When the reaction N-H* + [Cu(iPr-amd)]2 → N-Cu2(iPr-amd)* + HiPr-amd (first ligand exchange; iPr-amd = N,N'-diisopropylacetamidinato) on β-Si₃N₄(0001) (NH₂: 6.0/nm², NH: 6.0/nm²) (1.50 nm² supercell) is calculated with RPBE//r²SCAN+rVV10 (remark: r2SCAN+rVV10 missed its lab check on barriers; crowded by its periodic images), the ΔE‡ relative to the adsorbed reactants is 1.49 eV, the E(TS) − E(separated reactants) is 2.28 eV and the backward activation energy from the adsorbed product complex is 0.57 eV.

When aluminum incorporated on the germanium sublattice (Al_Ge) in hexagonal germanium dioxide (charge 0, spin 1/2, about C1 symmetry, nucleus: O with 1 Ge at 1.82 Å and 1 Al at 1.87 Å, with the most spin) is calculated with hybrid DFT (HSE06) (remark: HSE06, which gave the structure, may spread the hole too far), the smallest-magnitude principal value of the ¹⁷O hyperfine tensor is 73.2 MHz, the intermediate-magnitude principal value of the ¹⁷O hyperfine tensor is 75.7 MHz, the ¹⁷O principal hyperfine coupling constant (largest in magnitude) is -290 MHz and the core spin-polarisation contribution to A_iso(¹⁷O) is 103 MHz.

When vacancy-mediated migration of vanadium in trimolybdenum silicide (Pm3̄n) (Mo-site substitutional–vacancy pair, vacancy also on the Mo site) is calculated with RPBE on r²SCAN geometries (remark: not checked against measurements; activation energies built on it missed their lab check), the activation energy for migration in three dimensions is 2.76 eV and the energy of the highest solute–vacancy exchange transition state above the lowest-energy solute–vacancy pair is 2.76 eV.

We ran hybrid DFT (HSE06) on vanadium incorporated on the hafnium sublattice in hafnon (hafnium silicate) (minimum-energy configuration at every charge state) (remark: the supercell may bias an open shell's anisotropy; not checked against measurements) and found that its lowest principal elastic dipole moment at charge -1 and E_F = E_v (positive sign: defect expands the lattice) is -5.6 eV, its intermediate principal value of the elastic dipole tensor (positive = expansive) for charge state -1, Fermi level at the VBM is -3.5 eV and its P_max(q = -1, E_F = E_VBM), largest eigenvalue of the elastic dipole tensor (positive = expansion) is 1.4 eV.

When the homogeneous gas-phase protolytic reaction between RuO(NH₂)F₃ and NH₃ producing RuO(NH₂)₂F₂ and HF is calculated with ωB97M-V//ωB97X-D3(BJ) (remark: this method missed its lab check on transition metals' reaction enthalpies), the ΔH of reaction at 298 K is -37.5 kJ/mol, the reaction Gibbs energy Δ_rG at 100 °C and 1 bar is -30.5 kJ/mol, the reaction Gibbs energy Δ_rG at 200 °C and 1 bar is -29.0 kJ/mol, the reaction Gibbs energy Δ_rG at 300 °C and 1 bar is -27.7 kJ/mol and the reaction Gibbs energy Δ_rG at 400 °C and 1 bar is -26.6 kJ/mol.

When a carbon–carbon defect pair (C_O–C_O) in α-alumina (R3̄c) (charge +1, spin 1/2, about C1 symmetry, nucleus: Al with 5 O at 1.86 to 1.97 Å and 1 C at 2.04 Å, 2.78 Å from the atom with the most spin) is calculated with hybrid DFT (HSE06) (remark: the sign means little, as η is near 1), the quadrupole coupling constant C_Q(²⁷Al) is 3.60 MHz and the EFG asymmetry parameter η is 0.98.

We ran PBEsol on HSE06 geometries on a magnesium–tin defect pair (Mg_C–Sn_C) in cubic diamond (carbon) (charge +2, spin 1, about C3v symmetry, nucleus: C with 4 C at 1.53 to 1.55 Å, 2.37 Å from the atom with the most spin, mean of 3 alike) (remark: probably depends on the cell's size) and found that its carbon-13 contact hyperfine coupling is 3.90 MHz, its ¹³C anisotropic hyperfine parameter b (A∥ = a + 2b) is 1.42 MHz and its atomic spin population (Voronoi partitioning) is 0.020 electrons.

We ran LC-ωPBE-D3(BJ)/SMD//B3LYP-D4 on H₂SO₄-assisted hydrolysis of the Si–N bond in the silicon nitride cluster model Si(NH₂)₃-N(SiH₃)₂ in aqueous solution (3 additional explicit water molecules, 1 M preassociated etchant, associative pathway) (remark: this method missed its lab check) and found that its G(TS4) − G(separated reactants) for Si-N cleavage at 25 °C is -45.5 kJ/mol.

When Ca on Mg's site in MgAl2O4 spinel (Fd-3m) is calculated with DD-RSH-CAM, the nearest-neighbor Ca-O distance (charge state +1) is 2.09 Å, the Ca off-site displacement, q = +1 is 0.01 Å, the nearest-neighbor Ca-O distance (charge state 0) is 2.10 Å and the Ca off-site displacement, q = 0 is 0.01 Å.

When a vacant hafnium site (Va_Hf) in HZO (Pc) (total magnetic moment 1 μB for q = -3 and 0 μB for q = -4) is calculated with DFT (r2SCAN) (remark: one charge is never the lowest (negative U); such values missed their lab check), the full width at half maximum of the emission band at 0 K for electron capture at charge -3 is 0.59 eV.

We ran DFT (r2SCAN) on gallium antimonide (F4̄3m) (fully relaxed (001)[110] shear deformation) and found that its interatomic distance of the most elongated Ga-Sb neighbor pair at 0% applied shear strain is 2.657 Å, its interatomic distance of the most elongated Ga-Sb neighbor pair at 1.4% applied shear strain is 2.665 Å, its interatomic distance of the most elongated Ga-Sb neighbor pair at 3.5% applied shear strain is 2.677 Å, its interatomic distance of the most elongated Ga-Sb neighbor pair at 7% applied shear strain is 2.700 Å, its interatomic distance of the most elongated Ga-Sb neighbor pair at 10.5% applied shear strain is 2.724 Å and its interatomic distance of the most elongated Ga-Sb neighbor pair at 14% applied shear strain is 2.749 Å.

When a C atom (in C6H17HfN2O; bonded to 2 H, N and C; C-N 1.46 Å, C-C 1.53 Å) of the adsorbed product of the step O-Hf(NEtMe)3* + H2O → O-Hf(NEtMe)2(OH)* + HNEtMe (earlier: Hf(NEtMe)4 binds at O-H and loses NEtMe as HNEtMe) on amorphous InGaZnO₄ surface with OH at an areal density of 6.9 nm⁻² (0.86 nm⁻² coverage) is calculated with PBEsol ΔSCF on r²SCAN+rVV10 geometries (remark: its lab check passed, but had no case like this; one small patch, and a learned potential made the glass; the surface is metastable, as it has a lower form; the product may have lower forms), the C 1s BE (vs. E_vac of the adsorbate-free surface, one-point calibration to experiment) is 289.76 eV.